Calculations on an added B atom (bonded to 1 O at 1.36 Å and 2 Si at 2.05 Å; 1.0 Å into the Si from the Si/SiO2 interface at the channel's upper face) at a Si dangling bond (backed by two Si and one O) with B in place of the Si (charge 0; 1.0 Å into the Si from the Si/SiO2 interface at the channel's upper face) in a stack of HfO2 on SiO2/Si(001) with HSE (remark: one small model of the interface) yield an intrinsic-atomic-orbital (IAO) charge of B (ground state) of 0.03 e.